DFT results

We ran RPBE on rescaled PBEsol geometries on a free-standing 1.87 nm thick (111) film of CoAl (space group Pm$\bar{3}$m, no. 221) (23-layer slab, Al-terminated on both sides) (remark: not checked against measurements) and found that its excess energy with respect to bulk at 0 K with metallic aluminum as the reference for surplus atoms is 0.128 eV atom⁻¹ and its surface energy per nominal area at 0 K (excess atoms referenced to Al metal) is 1.65 J m⁻².